First-principles data

| Formula | Space group | System | Theory | Remark | Volume strain ε<sub>V</sub> [%] |
|---|---|---|---|---|---|
| TlSeS | P21/c | at 3 GPa | rev-vdW-DF2 | doubtful: the cells may differ in a second way, such as a distortion that only some of them made, so their differences needn't come from the stated change | -14.16 |
| tetragonal NaFeP | P4/nmm | at 4.5 GPa | r2SCAN | - | -5.978 |
| BaBe2ZnB2O6F2 | P-3, #147 | 4 GPa | HSE06 | - | -4.162 |
| tetragonal CrPd<sub>5</sub>Te | P4/mmm | at 16 GPa | r2SCAN | - | -8.468 |
| tetragonal Ti<sub>3</sub>Au<sub>2</sub>In | P4/mmm | at 16 GPa | PBEsol | - | -8.980 |
| tetragonal Ti<sub>2</sub>Ag<sub>3</sub> | I4/mmm | at 15 GPa | r2SCAN | - | -9.512 |
| tetragonal TiCo<sub>4</sub>Al<sub>3</sub> | I4/mmm | at 12 GPa | r2SCAN | - | -5.512 |
| tetragonal TiCoCu | I4mm | at 2.5 GPa | r2SCAN | - | -1.505 |
| trigonal Ba<sub>3</sub>Nb<sub>2</sub>TiO<sub>9</sub> | P-3m1 | at 10 GPa | r2SCAN | - | -4.859 |
| Fe2CoPd3Ni2 | R3m | at 6 GPa | r2SCAN | - | -2.963 |
| trigonal lead metaantimonate | P-31m | at 7.5 GPa | r2SCAN | - | -6.628 |
| Ga3B2SbN3As3 | P31m | at 3 GPa | r2SCAN | - | -2.712 |